PBEsol gives a (110) slab of zinc selenide (about 8 Å thick, with O for the outermost Se) a mean distance to the nearest neighbour of 2.090 Å, a height between the outermost atoms of 4.675 Å and a distance from a replaced site to the nearest atom of the rest of the film of 1.924 Å.